At the rSCAN level, SrSn2Te3 (space group P-3m1) shows a computed E_gap of 0.9 eV.
At the AM05 level, NiCuZnAl (space group Cmm2) shows a computed E_gap of 0.0 eV.
According to GAM, SrCu3 (space group R-3m) has a computed E_gap of 0.0 eV.
At the DD-r2SCANH level, BSi2P (space group I-42d) shows a computed E_gap of 1.0 eV.
According to hybrid DFT (HSE06), ordered Sc0.5Ga0.5N (space group R-3m) has a computed E_gap of 2.6 eV.
As measured, unstrained ZrAl (Cmcm) has a band gap of 0 eV (metallic, no gap). According to DFT (PBEsol), ZrAl (space group Cmcm) (same cell size and shape as ZrSi) has a computed E_gap of 0.0 eV.
At the hybrid DFT (HSE06) level, Sc3Zn4Si2 (space group P-62m) shows a computed E_gap of 0.0 eV.
At the SCAN+rVV10 level, Sn3Ge2Si3 (space group P3m1) shows a computed E_gap of 0.0 eV.